Computed values

Within HSE06, V_Ge in rutile germania (charge -1, spin 1/2, about Cs symmetry, nucleus: Ge with 6 O at 1.77 to 1.96 Å, 3.48 Å from the atom with the most spin, mean of 2 alike) (remark: the state is in doubt) is found to have a CQ(⁷³Ge) of 47.4 MHz, a nuclear quadrupole coupling asymmetry η of 0.43 and a spin density integrated over the atom's Voronoi cell of 0.001 electrons. Within scalar-relativistic MP2, a neutral He atom interacting with a neutral Sc atom in vacuum (lowest electronic state found, relative to the separate atoms) (remark: not checked against measurements) is found to have an interaction energy at a separation of 1.2 Å of 7.288 eV, an interaction energy at a separation of 1.3 Å of 4.886 eV, an interaction energy at a separation of 1.4 Å of 3.312 eV, an interaction energy at a separation of 1.5 Å of 2.298 eV, an interaction energy at a separation of 1.6 Å of 1.651 eV and an interaction energy at a separation of 1.8 Å of 0.970 eV. The reaction NH2* + OctPO3H2 → C8H18O3P* + NH3 (OctPO3H2 = octylphosphonic acid) on amorphous Si₃N₄ with surface densities of 4.3 NH₂ and 4.3 NH per nm² (2.33 nm² cell, gas at 10 Pa) was studied in transition-state theory on optB88-vdW//r2SCAN+rVV10 (remark: not checked against measurements; its edge-sharing tetrahedra may be unusually reactive; one patch of a glass that a learned potential made; other bonds change too; the slab has a lower form; with estimated vibrations), where its Arrhenius activation energy for desorption of the gaseous product at 250 °C equals 0.74 eV and its lg(k_des/s⁻¹) for gaseous product desorption, T = 250 °C equals 9.1. Within HSE06 ΔSCF, an O atom (bonded to 2 Si at 1.64 Å with an angle of 122°; 2.6 Å from the defect's centre; 2.6 Å into the amorphous SiO2 from the interface) at an O vacancy (charge 0; 2.2 Å into the amorphous SiO2 from the interface) in a stack of SiO₂-on-silicon system with (111) substrate orientation (remark: atoms' shifts narrowly missed their lab check; one small model of the interface) is found to have an O 1s core-level shift relative to the same atom in the defect-free structure of -0.37 eV. the Ti(CH₃)Cl₃–TiSi₂(131) adsorption system (Strukturbericht C54 substrate, Si/Ti termination, Miller indices in the a < b < c setting) was studied in detailed balance with unit sticking on RPBE//rev-vdW-DF2 (remark: the same calculation in rev-vdW-DF2 missed its lab check on binding energies; some starts fell apart, so it may be short-lived), where its log10 of the thermal desorption rate constant k_des in s⁻¹ at 200 °C equals 3.7, its log10 of the thermal desorption rate constant k_des in s⁻¹ at 300 °C equals 6.2 and its log10 of the thermal desorption rate constant k_des in s⁻¹ at 400 °C equals 8.0. Within PBE0-D3(BJ)//ωB97X-D3(BJ), gaseous SbFBr (name: bromofluoroantimony) (remark: not checked against measurements; a ground state's spin is unsure) is found to have an EA_adiab of 1.63 eV and a negative-ion vertical detachment energy of 1.74 eV. Within PBE0-D3(BJ)//ωB97X-D3(BJ), the gas-phase conversion of SiH₂Cl₂ to SiH₂ClNHN(CH₃)₂ via protonolysis by (CH₃)₂NNH₂ with release of HCl (remark: the same calculation in ωB97M-V missed its lab check on activation energies; the saddle lies below the separated products) is found to have an activation enthalpy at 298 K relative to the separated reactants on the singlet surface of 21.8 kJ mol⁻¹. An O atom (bonded to 1 In, 1 Ga and 1 Zn; 3.46 Å from the defect) at an O vacancy holding one H (charge +1; as H on metal; the missing O was bonded to 2 In and 1 Zn; nearest metals Zn at 1.9 Å, In at 2.1 Å, In at 2.3 Å, Ga at 3.2 Å and Ga at 3.3 Å) in InGaZnO₄ (amorphous, quench rate = 270 K/ps) was studied in r2SCAN (remark: such values missed their lab check; a learned potential made the glass), where its C_Q (e²qQ/h) of ¹⁷O equals 4.46 MHz and its asymmetry parameter of the nuclear quadrupole interaction equals 0.04. the gas-phase reaction Ga(GeH3)Cl2 → GaCl2 + GeH3 was studied in PBE0-D3(BJ), where its Ga-Ge bond length to the leaving ligand in the reactant equals 2.408 Å, its total WMBO to the leaving ligand equals 0.93, its k_rel (relaxed force constant) of the bond undergoing dissociation equals 141 N/m, its q_Bader(LG), reactant (LG = leaving group) equals 0.03 e and its electronic dissociation energy to frozen fragments equals 280 kJ mol⁻¹. the aqueous cleavage of the Si-O bond of Si(OSiH3)2(OH)-OSiH3 (a cluster model of SiO2) by H3PO4 with H3O⁺ (3 further explicit waters, etchant at 1 mol/L, its parts already together, associative path) was studied in LC-ωPBE-D3(BJ)/SMD//B3LYP-D4 (remark: this method missed its lab check), where its ΔGPC relative to isolated reactants (T = 25 °C) equals 27.5 kJ mol⁻¹. Within LAK ΔSCF on r2SCAN geometries, a Ga atom (neighbours O at 1.82, 1.86 and 1.96 Å; H at 1.61 Å; nearest metal Ga at 2.86 Å; 1.61 Å from the defect) at interstitial H (charge -1; as H on metal; nearest metals Ga at 1.6 Å, Ga at 2.0 Å, Ga at 2.8 Å, In at 3.2 Å and In at 3.2 Å) in amorphous In-Ga-O with In:Ga = 1:1 (remark: not checked against measurements; a learned potential made the glass; usually not the lowest form at this charge; without the cell's charged background, about 0.2 eV higher per unit of positive charge) is found to have a Ga 2p chemical shift in binding energy, referenced to the average of all Ga sites in the defect-free film of -0.23 eV. Within optB88-vdW//rev-vdW-DF2, Rh(CH₂CHCH₂)₃ on NH/Rh(111) at a precoverage of 3.8 NH/nm² (1.57 nm² cell) (remark: the same calculation in rev-vdW-DF2 missed its lab check on clean surfaces; it may split as it lands; it binds differently on the clean surface) is found to have a shift in adsorption energy vs. the clean surface (positive if weaker) of 0.23 eV. The reaction SiHCl3(g) → SiHCl2* + Cl* (dissociative adsorption) at the two atoms of one dimer (bare Si and bare Si) on Si(001)-(2×1) with H on the surrounding sites and one Ge atom in the nearest non-bonded equivalent top-layer site (2.36 nm² cell) was studied in transition-state theory on RPBE//r2SCAN+rVV10 (remark: r2SCAN+rVV10 missed its lab check on barriers), where its log10 of the gas-surface reaction rate in s⁻¹ per free site at a reactant gas pressure of 1 Torr and 400 °C equals -2.6, its log10 of the gas-surface reaction rate in s⁻¹ per free site at a reactant gas pressure of 1 Torr and 600 °C equals -1.7, its log10 of the gas-surface reaction rate in s⁻¹ per free site at a reactant gas pressure of 1 Torr and 800 °C equals -1.1 and its log10 of the gas-surface reaction rate in s⁻¹ per free site at a reactant gas pressure of 1 Torr and 1000 °C equals -0.6. Within r2SCAN+rVV10, an antipolar Pbca HfO₂ (100) slab in vacuum (6 cation layers) (indexed on a 10.0 × 5.2 × 5.0 Å cell, 2×1 cell, bare) (remark: this method missed its lab check) is found to have an interlayer relaxation between cation layers 1 and 2 relative to the bulk (numbered from the surface, averaged over both faces) of 5.6 %, an interlayer relaxation between cation layers 2 and 3 relative to the bulk (numbered from the surface, averaged over both faces) of -0.6 % and an interlayer relaxation between cation layers 3 and 4 relative to the bulk (numbered from the surface, averaged over both faces) of 0.5 %. Within harmonic transition-state theory on optB88-vdW//rev-vdW-DF2, the reaction Ru(Me-amd)2(CO)2* → Ru(CH3NC(CH3)NCH2)(Me-amd)(CO)2* + H* on Ru(0001) (Me-amd: N,N'-dimethylacetamidinate) (remark: the same calculation in rev-vdW-DF2 missed its lab check on barriers) is found to have a base-10 logarithm of the forward reaction rate constant in s⁻¹ at 200 °C of 7.1, a base-10 logarithm of the forward reaction rate constant in s⁻¹ at 300 °C of 8.2, a base-10 logarithm of the forward reaction rate constant in s⁻¹ at 400 °C of 9.0, a log10 of the reverse rate constant in s⁻¹ at 300 °C, per site at unit coverages of -4.4 and a reactive sticking coefficient at 300 °C (log10) of 0.0. the reaction MoCp(CO)2* → MoCp(CO)* + CO* on Mo(110) was studied in optB88-vdW//rev-vdW-DF2 (remark: the same calculation in rev-vdW-DF2 missed its lab check), where its forward activation barrier from the adsorbed reactant equals 0.90 eV. An O atom (of a hydroxyl; neighbours Ga at 1.90 Å (which has 4 O), Ga at 2.15 Å (5 O); H at 0.970 Å; 0.97 Å from the defect) at interstitial H (charge +1; as a hydroxyl; nearest metals Ga at 2.4 Å, Ga at 2.6 Å, Ga at 2.6 Å, Ga at 3.1 Å and Ga at 3.4 Å) in amorphous Ga2O3 (1 eV broadening, energy scale calibrated to ZnO's measured peak) was studied in LAK with a full core hole on r2SCAN geometries (remark: such values missed their lab check; a learned potential made the glass; includes a lasting rearrangement of the glass), where its E_onset (O K-edge, σ = 0.25 Mb) equals 534.06 eV, its center of mass of the O K-edge XAS spectrum between 528 and 548 eV equals 539.41 eV, its position of the 1st of 2 absorption peaks at the O K edge equals 536.1 eV and its O K-edge XAS peak position (peak 2 of 2) equals 540.8 eV. Within RPBE//rev-vdW-DF2, *NH₃ → *NH₂ + *H on RuAl(100) (Al-terminated) (remark: not checked against measurements) is found to have a reaction energy at infinite separation of the adsorbed species of -0.35 eV. TiHF₃* on γ-TiAl(110) with Al termination was studied in optB88-vdW//rev-vdW-DF2 (remark: the same calculation in rev-vdW-DF2 missed its lab check), where its formation energy referenced to solid Ti and gas-phase HF and H₂ equals -6.88 eV. the gas-phase dissociative ionization e⁻ + TiCl3(OMe) → TiCl3 + OCH3⁺ (rearranged) + 2 e⁻ was studied in ωB97M-V//ωB97X-D3(BJ) (remark: not checked against measurements; unsure, as CCSD(T) disagrees), where its thermochemical threshold at 0 K equals 10.99 eV. Within transition-state theory on r2SCAN+rVV10, the reaction CF3C2H4SH → C3H4F3S* + H* (by C-H scission) on bare W(110) (1.13 nm² cell, gas at 10 Pa) (remark: this method missed its lab check on sticking probabilities; with estimated vibrations) is found to have a log10(r_net / s⁻¹) per site at 150 °C, competing reactions neglected of 4.3, a log10(r_net / s⁻¹) per site at 250 °C, competing reactions neglected of 4.3, a log10(r_net / s⁻¹) per site at 350 °C, competing reactions neglected of 4.3 and a log10(r_net / s⁻¹) per site at 450 °C, competing reactions neglected of 4.2. Within ωB97M-V/SMD//B3LYP-D4, the first transition state in the aqueous cleavage of the Si-Si bond of Si(SiH3)2(OH)-SiH3 (a cluster model of silicon) by F⁻ (3 further explicit waters, etchant at 1 mol/L, associative path; at this point: Si-F forms) is found to have a Si-Si Wiberg bond order (bond to the leaving group) of 0.89, an IAO charge on the central Si atom of 0.64 e, a leaving-silicon IAO charge of 0.26 e and a Si-F WBO (bond being formed) of 0.20. Within LDA, rutile-structured TiO₂ with Ti-site Zr substitution (1 in 8 f.u.) ((001) film at +2% biaxial strain, space group C2, the ideal rutile cell's axes a ≤ b) (remark: not checked against measurements; functionals disagree on how polar it is; the cell is polar, so this may be a frozen ferroelectric's response; undoped rutile TiO2 comes out much too soft; includes local shifts around the defects) is found to have an ionic polarisation using formal charges of 3.0 μC cm⁻². the gas-phase dissociative electron attachment e⁻ + P(OMe)3 → P(OMe)2 + OCH3⁻ was studied in PBE0-D3(BJ)//ωB97X-D3(BJ) (remark: not checked against measurements), where its thermochemical threshold at 0 K equals 2.33 eV. [Hg(OH)₃]⁻ in aqueous solution (T-shaped, singlet) was studied in B3LYP-D4/C-PCM with no outer waters, where its O–H bond length for the most positively charged H equals 0.970 Å, its zero-point energy equals 93.1 kJ mol⁻¹ and its Hg coordination number equals 3. F_i defect in amorphous In-Ga-Zn oxide, cation ratio In:Ga:Zn = 1:1:4 (at a site where it rests at charge -1 as a fluoride ion, with F bonded to Zn at 2.07 Å, In at 2.16 Å, Zn at 2.48 Å, Fermi level at the conduction band minimum, against ½F2) was studied in HSE06 (relaxed in HSE06) (remark: a learned potential made the glass; not checked against measurements; one site in one model), where its charged-state formation energy (q = -1) equals -3.43 eV. One H2 molecule in hydrogenated amorphous silicon-carbon alloy (a-SiC:H) with 42 at.% H (model composition Si₄₀C₄₄H₆₀) (at one cell's bottleneck, in a ring of 12 Si and 12 C atoms, centred 1.54 Å from the nearest atom of the undisturbed glass, closest contact H to H 1.50 Å) was studied in transition-state theory on r2SCAN+rVV10 (remark: not checked against measurements; the glass is a bond-switching model; uncertain by an order of magnitude or more; a real film may be far more permeable), where its base-10 logarithm of the gas permeability of that cell in mol/(m·s·Pa) at 25 °C in the dilute limit equals -28.7, its base-10 logarithm of the gas permeability of that cell in mol/(m·s·Pa) at 200 °C in the dilute limit equals -22.9 and its base-10 logarithm of the gas permeability of that cell in mol/(m·s·Pa) at 400 °C in the dilute limit equals -20.0. hydrolytic Si–C scission aided by NH₃(aq) in the Si(OH)₃-CH₃ cluster representing a low-k SiCOH dielectric (3 further explicit waters, etchant at 1 mol/L, associative path) was studied in LC-ωPBE-D3(BJ)/SMD//B3LYP-D4 (remark: this method missed its lab check), where its complexation free energy at 25 °C (reactant complex minus separated reactants) equals 15.0 kJ mol⁻¹, its Gibbs free energy of the first transition state (Si-O bond formation and H transfer) relative to the separated reactants at 25 °C equals 67.6 kJ mol⁻¹, its Gibbs free energy of the intermediate (adduct) relative to the separated reactants at 25 °C equals 68.8 kJ mol⁻¹, its Gibbs free energy change ΔG on going from the separated reactants to the second TS (Si–C scission and hydrogen transfer) at 25 °C equals 172.9 kJ mol⁻¹ and its ΔGPC relative to isolated reactants (T = 25 °C) equals -69.1 kJ mol⁻¹. Si₃Ge (P-4m2) doped with 3.8×10²⁰ cm⁻³ phosphorus (3.12% of the Ge sites) (ordered alloy, periodic array of neutral dopants, at the undoped r2SCAN lattice, no spin-orbit coupling) was studied in HSE06 on r2SCAN geometries (remark: this method missed its lab check), where its calculated Eg(charged) − Eg(neutral) for the undoped host with as many extra electrons in jellium equals -0.017 eV. Within ωB97M-V/C-PCM//B3LYP-D4, the aqueous Ge–Si oxidation reaction between H₂O₂ and the GeH(GeH₃)₂–SiH₃ molecular cluster model of SiGe (3 further explicit waters, etchant at 1 mol/L, multistep oxidation) (remark: this method missed its lab check; ωB97M-V's barriers for Ge and SiGe are far above those from measured etch rates) is found to have a ΔG‡(25 °C, largest rise from reactants or any earlier minimum) of 141.4 kJ mol⁻¹ and a log10 k (Eyring, per bond, k in s⁻¹, 25 °C, 1 M etchant) of -12.0. The reaction Si-C + NH3 → Si-NH2 + H-C of one molecule with one Si-C bond in hydrogen-free a-SiOC containing 9 at.% carbon (Si₄₂C₁₀O₆₄ cell) (at one 1.96 Å bond picked for a low product, with the attacked Si bonded to 3 O and 1 C, and the leaving C to 4 Si at angles of 105°, 106° and 127° to the bond) was studied in transition-state theory on r2SCAN+rVV10 (remark: not checked against measurements; the glass is a bond-switching model; other bonds change too; may be several orders of magnitude too high; the highest of 3 saddles; includes the molecule's move from another atom, where it may react more easily; a higher saddle may lie on the way; no tunnelling or back reaction), where its base-10 logarithm of the unimolecular rate constant in s⁻¹ for reaction of the pre-reactive complex at 25 °C equals -23.1. Within binary-encounter-Bethe (BEB) theory on Hartree-Fock orbitals with an ωB97M-V threshold, gaseous Hf(OiPr)2 (name: diisopropoxohafnium) (remark: not checked against measurements; Hartree-Fock's electronic state may differ from DFT's) is found to have a peak electron-impact TICS of 23.4 Å² and an E(σ_max) for electron-impact ionization of 74 eV.